Calculated properties

With HSE06 with spin-orbit coupling where it matters, over all directions, we obtain for YInO3 (yttrium indium oxide) in Pnma, no. 62 an electron effective mass m* of 0.39 m_e.
With revTPSS, we obtain for ZrMnB4 in Pbam, no. 55 a magnetic moment of 0.00 Bohr magnetons per atom.